First-principles data

With DFT-PBEsol, we obtain for K6B2As3P [P1] a longitudinal wave speed c_L in a polycrystal of 3.486 km/s, a transverse sound velocity v_t of the polycrystalline aggregate of 1.807 km/s and a Debye temperature from elastic wave velocities of 194.6 K.

With DFT-PBEsol, we obtain for Ca4CuAu3Ga2 [Cm] a longitudinal wave speed c_L in a polycrystal of 3.667 km/s, a transverse sound velocity v_t of the polycrystalline aggregate of 1.856 km/s and a Debye temperature from elastic wave velocities of 221.6 K.

With DFT-PBEsol, we obtain for Li2AcAlTe2SeS [Cm] a longitudinal wave speed c_L in a polycrystal of 3.605 km/s, a transverse sound velocity v_t of the polycrystalline aggregate of 1.997 km/s and a Debye temperature from elastic wave velocities of 227.9 K.

With PET-OMAD-S (machine-learned potential), we obtain for LiCu2Si [Fm-3m] (at 15 GPa) a longitudinal wave speed c_L in a polycrystal of 6.436 km/s, a transverse sound velocity v_t of the polycrystalline aggregate of 3.310 km/s and a Debye temperature from elastic wave velocities of 507.5 K.

With PET-OMat-S (machine-learned potential), we obtain for K2NaSb [F-43m] a longitudinal wave speed c_L in a polycrystal of 2.945 km/s, a transverse sound velocity v_t of the polycrystalline aggregate of 1.493 km/s and a Debye temperature from elastic wave velocities of 153.2 K.

With PET-MAD-S 1.6 (machine-learned potential), we obtain for TaIrSi [F-43m] a longitudinal wave speed c_L in a polycrystal of 5.081 km/s, a transverse sound velocity v_t of the polycrystalline aggregate of 2.670 km/s and a Debye temperature from elastic wave velocities of 343.0 K.

Calculations on MnFe2In [Fm-3m] with PET-OMat-S (machine-learned potential) (remark: not the ground state) yield a longitudinal wave speed c_L in a polycrystal of 5.395 km/s, a transverse sound velocity v_t of the polycrystalline aggregate of 2.355 km/s and a Debye temperature from elastic wave velocities of 339.6 K.

With DFT-PBEsol, we obtain for Ta3VRh4 [I4/mmm] a longitudinal wave speed c_L in a polycrystal of 5.250 km/s, a transverse sound velocity v_t of the polycrystalline aggregate of 2.616 km/s and a Debye temperature from elastic wave velocities of 355.4 K.

Calculations on Al4GaP3Se3 [Pmm2] with HSEsol yield a longitudinal wave speed c_L in a polycrystal of 5.552 km/s, a transverse sound velocity v_t of the polycrystalline aggregate of 3.150 km/s and a Debye temperature from elastic wave velocities of 372.2 K.

With DFT-PBEsol, we obtain for ordered Ga0.4Al0.6P0.6As0.4 [Imm2] a longitudinal wave speed c_L in a polycrystal of 6.224 km/s, a transverse sound velocity v_t of the polycrystalline aggregate of 3.539 km/s and a Debye temperature from elastic wave velocities of 422.9 K.

With DFT-PBEsol, we obtain for ZrTaAlC [Cm] a longitudinal wave speed c_L in a polycrystal of 6.138 km/s, a transverse sound velocity v_t of the polycrystalline aggregate of 3.677 km/s and a Debye temperature from elastic wave velocities of 487.0 K.

With DFT (LDA), we obtain for ordered Mg0.25Cd0.25Zn0.5S0.75Se0.25 [Cm] a longitudinal wave speed c_L in a polycrystal of 4.909 km/s, a transverse sound velocity v_t of the polycrystalline aggregate of 2.389 km/s and a Debye temperature from elastic wave velocities of 287.9 K.

With PET-OMAD-S (machine-learned potential), we obtain for B6AsN5 [P31m] a longitudinal wave speed c_L in a polycrystal of 12.33 km/s, a transverse sound velocity v_t of the polycrystalline aggregate of 7.917 km/s and a Debye temperature from elastic wave velocities of 1352 K.

With DFT-PBEsol, we obtain for ordered CdSi0.5Ge0.5P2 [I-4] a longitudinal wave speed c_L in a polycrystal of 5.468 km/s, a transverse sound velocity v_t of the polycrystalline aggregate of 2.985 km/s and a Debye temperature from elastic wave velocities of 356.2 K.

With DFT-PBEsol, we obtain for La2Si [Cmcm] a longitudinal wave speed c_L in a polycrystal of 3.503 km/s, a transverse sound velocity v_t of the polycrystalline aggregate of 1.797 km/s and a Debye temperature from elastic wave velocities of 195.0 K.

With PET-OMat-S (machine-learned potential), we obtain for Cs2CdSnBr6 [Fm-3m] a longitudinal wave speed c_L in a polycrystal of 2.803 km/s, a transverse sound velocity v_t of the polycrystalline aggregate of 1.420 km/s and a Debye temperature from elastic wave velocities of 140.6 K.

Calculations on Ba2Ir2CoRhB4 [C222] with DFT-HSE06 yield a longitudinal wave speed c_L in a polycrystal of 4.717 km/s, a transverse sound velocity v_t of the polycrystalline aggregate of 2.739 km/s and a Debye temperature from elastic wave velocities of 351.8 K.

Calculations on Na2HgSnSeS3 [P1] with DFT-r2SCAN yield a longitudinal wave speed c_L in a polycrystal of 3.123 km/s, a transverse sound velocity v_t of the polycrystalline aggregate of 1.389 km/s and a Debye temperature from elastic wave velocities of 153.9 K.

Calculations on Hf2TiPt9 [P-3m1] with DFT-PBEsol yield a longitudinal wave speed c_L in a polycrystal of 4.697 km/s, a transverse sound velocity v_t of the polycrystalline aggregate of 2.530 km/s and a Debye temperature from elastic wave velocities of 337.1 K.

With MACE-MPA-0 (machine-learned potential), we obtain for ScZrRuCu [F-43m] a longitudinal wave speed c_L in a polycrystal of 5.155 km/s, a transverse sound velocity v_t of the polycrystalline aggregate of 2.473 km/s and a Debye temperature from elastic wave velocities of 320.5 K.

With DFT-PBEsol, we obtain for Pd5PtCu2 [I4/mmm] a longitudinal wave speed c_L in a polycrystal of 4.820 km/s, a transverse sound velocity v_t of the polycrystalline aggregate of 2.311 km/s and a Debye temperature from elastic wave velocities of 321.9 K.

Calculations on RaSnO3 [Pm-3m] with PET-MAD-S 1.6 (machine-learned potential) yield a longitudinal wave speed c_L in a polycrystal of 5.458 km/s, a transverse sound velocity v_t of the polycrystalline aggregate of 3.238 km/s and a Debye temperature from elastic wave velocities of 433.4 K.

With MACE-MPA-0 (machine-learned potential), we obtain for Mo6RuCu [Pm-3] a longitudinal wave speed c_L in a polycrystal of 6.082 km/s, a transverse sound velocity v_t of the polycrystalline aggregate of 2.851 km/s and a Debye temperature from elastic wave velocities of 386.6 K.

With MACE-MPA-0+D3(BJ) (machine-learned potential), we obtain for NaAg3ZrSe4 [P-43m] a longitudinal wave speed c_L in a polycrystal of 2.951 km/s, a transverse sound velocity v_t of the polycrystalline aggregate of 1.008 km/s and a Debye temperature from elastic wave velocities of 113.9 K.

With DFT-PBEsol, we obtain for yttrium indium oxide [R3c] a longitudinal wave speed c_L in a polycrystal of 6.032 km/s, a transverse sound velocity v_t of the polycrystalline aggregate of 3.031 km/s and a Debye temperature from elastic wave velocities of 425.2 K.

With DFT-HSE06, we obtain for TaMoNb4W6 [I4/mmm] a longitudinal wave speed c_L in a polycrystal of 5.053 km/s, a transverse sound velocity v_t of the polycrystalline aggregate of 2.396 km/s and a Debye temperature from elastic wave velocities of 315.4 K.

With MACE-MPA-0 (machine-learned potential), we obtain for BaCaGe2O6 [Fm-3m] a longitudinal wave speed c_L in a polycrystal of 7.340 km/s, a transverse sound velocity v_t of the polycrystalline aggregate of 4.369 km/s and a Debye temperature from elastic wave velocities of 632.4 K.

With DFT-PBEsol, we obtain for ReFePt [P3m1] (remark: not the ground state) a longitudinal wave speed c_L in a polycrystal of 4.906 km/s, a transverse sound velocity v_t of the polycrystalline aggregate of 2.779 km/s and a Debye temperature from elastic wave velocities of 386.7 K.

Calculations on Ca4LaYN4 [P2/m] with DFT-PBEsol yield a longitudinal wave speed c_L in a polycrystal of 4.634 km/s, a transverse sound velocity v_t of the polycrystalline aggregate of 2.293 km/s and a Debye temperature from elastic wave velocities of 279.8 K.

With DFT-PBEsol, we obtain for Rb2LaBiTe3S [Pm] a longitudinal wave speed c_L in a polycrystal of 3.011 km/s, a transverse sound velocity v_t of the polycrystalline aggregate of 1.687 km/s and a Debye temperature from elastic wave velocities of 168.8 K.

Calculations on NaLi2Lu3S6 [C2/m] with DFT-PBEsol yield a longitudinal wave speed c_L in a polycrystal of 4.324 km/s, a transverse sound velocity v_t of the polycrystalline aggregate of 2.568 km/s and a Debye temperature from elastic wave velocities of 314.0 K.

Calculations on Ti6SnPb [Amm2] with DFT-PBEsol yield a longitudinal wave speed c_L in a polycrystal of 4.925 km/s, a transverse sound velocity v_t of the polycrystalline aggregate of 2.343 km/s and a Debye temperature from elastic wave velocities of 301.6 K.